Simulation summary

DFT (r2SCAN) run on SbP₂O₇ in P2₁/c, No. 14 finished: field gradient Vzz (Sb) = 3.44 ×10²¹ V/m², field gradient's asymmetry (Sb) = 0.40, quadrupole coupling size (Sb) = 45.1 MHz, highest NQR line (Sb) = 13.1 MHz
DFT (r2SCAN) run on LiV2Se4 in C2/m finished: field gradient Vzz (Li) = -0.05 ×10²¹ V/m², field gradient's asymmetry (Li) = 0.89, quadrupole coupling size (Li) = 0.052 MHz, highest NQR line (Li) = 0.029 MHz, field gradient Vzz (V) = 3.01 ×10²¹ V/m², field gradient's asymmetry (V) = 0.87
DFT (r2SCAN) run on W₅V₄Ta₂ in P-1, No. 2 finished: field gradient Vzz (Ta) = -9.21 ×10²¹ V/m², field gradient's asymmetry (Ta) = 0.56, quadrupole coupling size (Ta) = 706 MHz, highest NQR line (Ta) = 146 MHz
r2SCAN+rVV10 run on SnInAsSe in P3m1, No. 156 finished: field gradient Vzz (In) = -9.72 ×10²¹ V/m², field gradient's asymmetry (In) = 0.00, quadrupole coupling size (In) = 181 MHz, highest NQR line (In) = 30.2 MHz, field gradient Vzz (Sn) = -4.04 ×10²¹ V/m², field gradient's asymmetry (Sn) = 0.00
r2SCAN+U run on weberite-type GaCoAg₂F₇ finished: field gradient Vzz (Co) = -9.79 ×10²¹ V/m², field gradient's asymmetry (Co) = 0.03, quadrupole coupling size (Co) = 99.4 MHz, highest NQR line (Co) = 21.3 MHz, field gradient Vzz (Ga) = 1.96 ×10²¹ V/m², field gradient's asymmetry (Ga) = 0.37
DFT (r2SCAN) run on RhMoW in I4mm, No. 107 finished: field gradient Vzz (W) = -4.66 ×10²¹ V/m², field gradient's asymmetry (W) = 0.00, field gradient Vzz (Mo) = -2.91 ×10²¹ V/m², field gradient's asymmetry (Mo) = 0.00, quadrupole coupling size (Mo) = 1.55 MHz, highest NQR line (Mo) = 0.465 MHz
r2SCAN+rVV10 run on SrCl₂·6H₂O in P321, No. 150 finished: field gradient Vzz (Sr) = 0.47 ×10²¹ V/m², field gradient's asymmetry (Sr) = 0.00, quadrupole coupling size (Sr) = 3.46 MHz, highest NQR line (Sr) = 0.576 MHz, field gradient Vzz (Cl) = -2.38 ×10²¹ V/m², field gradient's asymmetry (Cl) = 0.00
r2SCAN+rVV10 run on Sn₂BaSb₂ in I4/mmm, No. 139 finished: field gradient Vzz (Sb) = -23.8 ×10²¹ V/m², field gradient's asymmetry (Sb) = 0.00, quadrupole coupling size (Sb) = 313 MHz, highest NQR line (Sb) = 93.8 MHz
DFT (r2SCAN) run on Zn₂Cu₂LaCa₂Si₄ in Immm, No. 71 finished: field gradient Vzz (Ca) = -0.81 ×10²¹ V/m², field gradient's asymmetry (Ca) = 0.50, quadrupole coupling size (Ca) = 0.804 MHz, highest NQR line (Ca) = 0.168 MHz, field gradient Vzz (La) = 5.54 ×10²¹ V/m², field gradient's asymmetry (La) = 0.63
DFT (r2SCAN) run on MoNi6Zn in Pmm2 finished: field gradient Vzz (Mo) = -2.37 ×10²¹ V/m², field gradient's asymmetry (Mo) = 0.61, quadrupole coupling size (Mo) = 1.26 MHz, highest NQR line (Mo) = 0.356 MHz, field gradient Vzz (Zn) = 0.50 ×10²¹ V/m², field gradient's asymmetry (Zn) = 0.62
r2SCAN+rVV10 run on Ce₃NaRb₃Se₈ in R-3m, No. 166 finished: field gradient Vzz (Rb) = -4.09 ×10²¹ V/m², field gradient's asymmetry (Rb) = 0.77, quadrupole coupling size (Rb) = 13.2 MHz, highest NQR line (Rb) = 7.23 MHz, field gradient Vzz (Na) = 0.33 ×10²¹ V/m², field gradient's asymmetry (Na) = 0.00
DFT (r2SCAN) run on GaFr₃F₆ in Fm-3m, No. 225 finished: field gradient Vzz (Ga) = 0.00 ×10²¹ V/m², field gradient Vzz (F) = 7.48 ×10²¹ V/m², field gradient's asymmetry (F) = 0.00